Crystal	System	Method	Remark	Classical capture barrier from the configuration-coordinate curves (electron capture at charge 0) [eV]	Marcus capture barrier (electron capture at charge 0) [eV]
baddeleyite-type HfO2	defect pair of substitutional Zr on the Hf site and a H interstitial, overall spin moment 1 μB when the defect charge is 0, 0 μB when it is -1, metastable arrangement when it is -1	HSE06	one charge is never the lowest (negative U); a lower electronic state was found; such barriers missed their lab check, and real ones can be far lower	0.10	0.10